Ag2Ti2HfS6 (space group P-31m), neutral S vacancy, 33-atom cell by DFT (LDA) => density of states within about 0.4 eV of the Fermi level 0.551 states/eV per atom